DFT results

Mg2AgInS4 [Cm], (010) surface, 6.1 Å film
functional: HSEsol
CBM depth below vacuum: 3.98 eV

(100)-oriented Ag2 Ga1 In1 Te4 surface [I-42m], 6.3 Å film
functional: r2SCAN+D3(BJ)-ATM
CBM depth below vacuum: 3.84 eV

P1 S3 Zn1, two-dimensional crystal
functional: mBEEF
CBM depth below vacuum: 3.22 eV

Na3Ca2TaO6 [Fddd], (001) surface, 9.8 Å film
functional: DFT-HSE06
CBM depth below vacuum: 0.84 eV